{"compound": "L21 Ru₂TiSn(110) surface", "system": "top layer Ru₂TiSn, then Ru₂TiSn", "method": "DFT-r2SCAN", "E_vac − EF [eV]": 4.36}
{"compound": "Y3Pd4", "space_group": "R-3", "system": "(11-20) surface, ending in Pd over Y", "method": "DFT-r2SCAN", "E_vac − EF [eV]": 3.81}
{"compound": "tetragonal Cr₃SnN(001) surface", "space_group": "P4̄m2, #115", "system": "top layer Cr, then N", "method": "DFT-r2SCAN", "E_vac − EF [eV]": 4.22}
{"compound": "hexagonal BaZnGe(101̄2) surface", "space_group": "P6₃/mmc, #194", "system": "top layer ZnGe, then 2 Ba", "method": "DFT-r2SCAN", "E_vac − EF [eV]": 2.99}